DFT results

compound & theory & remark & adsorption energy at the step foot, relative to the free atom (negative = bound) [eV] \\
\hline
single Ni adatom at a close-packed step of Nb(110) & RPBE & the same calculation in r2SCAN+rVV10 missed its lab check on metal adatoms; the slab's magnetism may be an artefact & -4.564 \\
single Ti adatom at an A step (with a square microfacet) of Au(111) & r²SCAN+rVV10 & this method missed its lab check on metal adatoms; the adatom is metastable, as it's lower once it enters or rearranges the surface & -4.760 \\
single Nb adatom at a close-packed step of Ni(100) & r²SCAN+rVV10 & this method missed its lab check on metal adatoms; the adatom is metastable, as it's lower once it enters or rearranges the surface & -6.434 \\
Co/Ru(0001) (single adatom, B step, triangular microfacet) & GGA-PBEsol & the same calculation in r2SCAN+rVV10 missed its lab check on metal adatoms & -5.307 \\
Mo/Mg(0001) (single adatom, B step, triangular microfacet) & RPBE & the same calculation in r2SCAN+rVV10 missed its lab check on metal adatoms; the adatom is metastable, as it's lower once it enters or rearranges the surface; functionals disagree on its spin & -2.286 \\
Zr/Ti(0001) (single adatom, B step, triangular microfacet) & RPBE & the same calculation in r2SCAN+rVV10 missed its lab check on metal adatoms & -5.687 \\
a single W adatom at a B step (with a triangular microfacet) of Ag(111) & RPBE & the same calculation in r2SCAN+rVV10 missed its lab check on metal adatoms; the adatom is metastable, as it's lower once it enters or rearranges the surface & -2.633 \\
a single Nb adatom at a close-packed step of Cu(100) & r²SCAN+rVV10 & this method missed its lab check on metal adatoms; the adatom is metastable, as it's lower once it enters or rearranges the surface; functionals disagree on its spin & -4.500 \\
single Pd adatom at a close-packed step of fcc Co(100) & RPBE & the same calculation in r2SCAN+rVV10 missed its lab check on metal adatoms & -3.518 \\